Simulation summary

## non-crystalline InGaZnO4 formed by cooling at 270 kelvin per picosecond, O atom (neighbours Zn at 1.96 Å (which has 4 O), Zn at 1.98 Å (4 O), In at 2.05 Å (4 O); 2.93 Å from the defect) at an O vacancy (charge +2; the missing O was bonded to 1 In and 2 Zn; nearest metals Zn at 1.9 Å, Zn at 2.3 Å, In at 2.4 Å, Zn at 3.3 Å and In at 3.3 Å), broadening = 1 eV, energy calibrated to expt. ZnO peak
r2SCAN with a full core hole results
remark: such values missed their lab check; a learned potential made the glass
O K-edge absorption onset at a cross section of 0.25 Mb: 530.27 eV
E_centroid (O K-edge XAS, 528–548 eV): 538.61 eV
position of the 1st of 4 absorption peaks at the O K edge: 533.4 eV
O K-edge NEXAFS peak energy (2nd peak out of 4): 537.3 eV
energy position of peak 3 of 4 in the O K-edge absorption spectrum: 542.5 eV
location of the 4th of 4 maxima in the O K-edge absorption cross-section: 546.7 eV

## amorphous mixed oxide of indium, gallium and zinc in the atomic proportions 1:3:6, O atom (of a hydroxyl; neighbours Zn at 2.00 Å (which has 4 O), Zn at 2.12 Å (5 O), Zn at 2.19 Å (5 O); H at 0.990 Å; 0.99 Å from the defect) at interstitial H (charge +1; as a hydroxyl; nearest metals Zn at 2.4 Å, Zn at 2.5 Å, Zn at 2.6 Å, Zn at 2.8 Å and Zn at 2.9 Å), broadening = 1 eV, energy calibrated to expt. ZnO peak
r2SCAN with a full core hole results
remark: such values missed their lab check; a learned potential made the glass; includes a lasting rearrangement of the glass
O K-edge absorption onset at a cross section of 0.25 Mb: 533.56 eV
E_centroid (O K-edge XAS, 528–548 eV): 539.26 eV
position of the 1st of 2 absorption peaks at the O K edge: 535.4 eV
O K-edge NEXAFS peak energy (2nd peak out of 2): 537.7 eV

## GaEt3 adsorbed on Ir(111), with a quarter layer of O in fcc hollows (2×2), 0.98 intact molecules per nm²
r2SCAN+rVV10 results
remark: at best metastable, as a reacted form is lower in r2SCAN+rVV10
shortest Ga(adsorbate)-O(surface) bond length: 2.05 angstrom
shortest H(adsorbate)-Ir(surface) bond length: 2.00 angstrom
largest change in carbon-hydrogen bond length on adsorption: 0.047 angstrom
largest change in gallium-carbon bond length on adsorption: 0.028 angstrom
largest adsorption-induced change in C-C bond length: -0.014 angstrom

## aqueous [AuCl3(OH)]⁻, square planar, singlet
B3LYP-D4/C-PCM with no outer waters results
maximum harmonic vibrational wavenumber: 3744 1/cm

## Y2CoGa8 (P4/mmm), relaxed using the r2SCAN functional
HSE06 + Boltzmann transport with a constant mean free path results
remark: not checked against measurements
transverse orbital magnetoresistance Δρ/ρ at Bλ = 100 T nm (averaged over three axes): 2.8 %
transverse orbital magnetoresistance Δρ/ρ at Bλ = 1000 T nm (averaged over three axes): 59 %
orbital Δρ_∥/ρ_0 averaged over three axes at Bℓ = 100 T·nm: 1.3 %
orbital Δρ_∥/ρ_0 averaged over three axes at Bℓ = 1000 T·nm: 15 %

## adsorbate-free Mo(110) against non-crystalline Si3N4 with 4.3 NH2 and 4.3 NH per square nanometre, initial uptake of bis(cyclopentadienyl)dihydridomolybdenum after the inhibitor bis(dimethylamino)dimethylsilane (100 Pa; a layer with a one-molecule gap in each cell wherever it stays), gas-phase precursor at a pressure of 10 Pa
transition-state theory on rev-vdW-DF2//r2SCAN+rVV10 (no better than guessing on published processes) results
remark: this method missed its lab check on sticking probabilities; first steps on ideal surfaces, not a film's selectivity; one patch of a glass that a learned potential made; the slab has a lower form; this approach missed its lab check on selectivity; uptake on Mo(110) may be too high
base-10 logarithm of the uptake rate on Mo(110) relative to Si3N4 at 150 °C: 21.3
base-10 logarithm of the uptake rate on Mo(110) relative to Si3N4 at 250 °C: 18.3
base-10 logarithm of the uptake rate on Mo(110) relative to Si3N4 at 350 °C: 16.2

## Au_S point defect in suspended monolayer 1T-SnS2
dielectric-dependent range-separated hybrid r2SCAN results
remark: depends on the cell's size; such values missed their lab check
(0/-1) defect level above the top of the valence band: 3.13 eV
(0/-1) defect level below the bottom of the conduction band: 0.45 eV
vacuum-referenced (0/-1) charge transition level: -4.89 eV

## Ta(110) with one Ta atom 4.6 Å below the surface replaced by Ti
BEEF-vdW on rescaled rev-vdW-DF2 geometries results
remark: the same calculation in rev-vdW-DF2 missed its lab check on pure metals
formation energy of substitutional Ti on the Ta site (referenced to the elemental solids): 0.18 eV

## Mo(110), with half a layer of O in threefold hollows (2×1), C atom (in C2H6N; bonded to 3 H and N; one of 2 alike) of the adsorbed product of the step Ti(NMe2)4 → Ti(NMe2)3* + NMe2*, coverage 0.89 per nm²
RPBE ΔSCF on r2SCAN+rVV10 geometries results
remark: not checked against measurements; the product may have lower forms
Fermi-referenced C 1s BE plus the adsorbate-free surface's work function, minus the 1s BE of carbon bonded to 3 H and N in gas-phase TDMAT: -0.66 eV

## a-In-Zn-O (cation ratio In:Zn = 1:5), Zn atom (bonded to 4 O at 1.91 to 2.14 Å), pristine structure from quench run 1
r2SCAN meta-GGA results
remark: such values missed their lab check; a learned potential made the glass
QCC C_Q for Zn-67: 23.9 MHz
EFG tensor asymmetry: 0.80

## wurtzite ZnO (P63mc), copper–nitrogen defect pair (Cu_{Zn}–N_{O}), charge 0, spin 1, about C1 symmetry, nucleus: Cu with 1 N at 1.82 Å and 3 O at 1.98 to 2.02 Å, part of the defect and with the most spin
DD-PBE0 on HSE06 geometries results
remark: transition-metal guests' couplings missed their lab check; the orbital term is left out, and may be large
dipolar ⁶³Cu hyperfine coupling A_dip (A∥ = A_iso + 2A_dip): 138 MHz

## InGaZnO4 (R3m) with Ce on 25% of the In sites (3.1×10²¹ cm⁻³), crystal with Ga and Zn in separate layers, periodic array of neutral dopants, at the undoped r2SCAN lattice, no spin-orbit coupling
r2SCAN meta-GGA results
remark: not checked against measurements; dopant states pin the Fermi level, so the carrier count is an estimate
Fermi energy E_F above the conduction-band minimum (CBM): 0.838 eV

## wurtzite AlN (P63mc), W on Al's site
r2SCAN with HSE06 band edges results
most positive thermodynamically stable charge state: 3 e
lower end of the stable charge-state range: -2 e

## reaction Al(N(CH3)2)2(Me-amd)* → Al(N(CH3)2)(Me-amd)* + N(CH3)2* on Al-terminated θ-CuAl2(001), Me-amd: N,N'-dimethylacetamidinate
harmonic transition-state theory on rev-vdW-DF2 results
remark: this method missed its lab check on barriers
log10(k_f/s⁻¹) at 200 °C: 2.1
log10(k_f/s⁻¹) at 300 °C: 4.2
log10(k_f/s⁻¹) at 400 °C: 5.7
log10 of the reverse rate constant in s⁻¹ at 300 °C, per site at unit coverages: 4.0
log10 of the reactive sticking coefficient at 300 °C: 0.0

## activated complex in the gas-phase protolytic reaction between MoF6 and H2O2 that yields Mo(OOH)F5 and HF, singlet reaction channel
ωB97X-D3(BJ) results
r(H–F) for the bond being formed: 1.09 angstrom
Mayer bond order of the developing hydrogen–fluorine bond: 0.58

## H-for-O substitution in the Ti3AlC(001)/a-HfO2/Ti3AlC(001) stack, 1.8 Å from the outermost atomic plane of the electrode at interface 1, coordinated by 1 Al and 2 Hf, 7.2×10¹³ cm⁻²
r2SCAN meta-GGA results
remark: one site in one model
number of electrons the electrode gains from the defect, from Bader analysis: 0.41
nearest-neighbor distance of the H atom, to Al: 1.92 angstrom
Bader charge of the H atom: -0.79 e

## Al3Sc, A-type step on the (111) surface, L12 structure, unreconstructed, one layer high, from the vicinal (112) surface with terraces 6.7 Å wide, second lowest-energy edge termination in PBEsol at midway chemical potentials, whose least coordinated atom is Al with 7 neighbours, with 0.33 fewer Sc atoms per period than the crystal and its terraces would have
GGA-PBEsol results
remark: the same calculation in r2SCAN+rVV10 missed its lab check
E_step per period (μ halfway between the pure-element limits): 837 meV
formation energy per unit length of step edge (chemical potentials centered between the pure-element bounds): 145.3 meV/Å
step formation energy per period in the Al-rich limit (μ_Al of pure Al): 524 meV
step formation energy per period in the Sc-rich limit (μ_Sc of pure Sc): 1151 meV

## 4H-SiC (P63mc), As on Si's site next to a vacancy of C, on the hexagonal site of Si and the quasi-cubic site of C, net spin 1 μB at charge 0 and 0 μB at charge -1
DD-r2SCAN results
remark: such values missed their lab check
classical (Franck-Condon) emission energy for radiative electron capture at charge 0: 0.33 eV
vertical photoionisation energy for electron release from charge state -1: 1.48 eV
vertical emission energy for radiative hole capture at charge state -1: 2.02 eV
E_abs for hole photoemission to the valence band from q = 0 (vertical): 3.17 eV

## monolayer SnTe (SnS type), with +4% strain applied along zigzag at constant armchair lattice parameter, initialized polar and then relaxed
DFT-LDA results
remark: not checked against measurements; the polar form is unstable; another form is lower than the polar one
absolute VBM position (referenced to the vacuum above): -4.233 eV
E_CBM − E_vac (top side): -3.879 eV

## wurtzite Al0.67Sc0.33N with P on 2.08% of the anion sites, stress-free, one quasi-random Al32Sc16PN47 cell
HSE06 hybrid DFT results
remark: this method missed its lab check
calculated energy band gap (counting any defect levels): 3.85 eV

## antipolar o-phase of ZrO2 with space group P 2_1/b 2_1/c 2_1/a (Pbca), polar-phase (111) in-plane lattice, ε_∥ = +3%, this phase in its lowest-energy epitaxial orientation
GGA-PBEsol results
remark: not checked against measurements
total energy difference with respect to the Pca2_1 ferroelectric film: 7.1 meV per formula unit

## gaseous Se(vinyl)2, name: divinylselenium
CCSD(T)//ωB97X-D3(BJ) results
remark: not checked against measurements; the ion is at best metastable
adiabatic electron affinity (AEA): -0.71 eV
vertical detachment energy of the anion: 0.82 eV

## amorphous Ta2O5 with 4.7 OH per nm², bis(ethylcyclopentadienyl)ruthenium adsorbed on a full inhibitor layer of trimethoxy(propyl)silane (bound by Si(nPr)(OMe)3 + H* → SiC5H13O2* + CH4O; 1.6 per nm²), 1.27 nm² cell
transition-state theory on HSE06-D3(BJ)//r2SCAN+rVV10 results
remark: not checked against measurements; one patch of a glass that a learned potential made; the slab has a lower form; with estimated vibrations
Arrhenius activation energy of molecular desorption at 250 °C: 0.92 eV
base-10 logarithm of the rate constant for desorption of the intact molecule in s⁻¹ at 150 °C: 7.2
base-10 logarithm of the rate constant for desorption of the intact molecule in s⁻¹ at 250 °C: 9.4
base-10 logarithm of the rate constant for desorption of the intact molecule in s⁻¹ at 350 °C: 10.8

## ZrSi2 (Cmcm), (131) surface, outer planes as cut: Si/Zr/Si2/ZrSi at depths of 0.0/0.1/0.2/0.4 Å, axes: 3.7 × 14.8 × 3.7 Å
rev-vdW-DF2 results
remark: not checked against measurements
E_surf: 1.75 J/m^2